First-principles data

Ho3GaC (Pm-3m); r2SCAN; ΔH$_f$: -0.6 eV/atom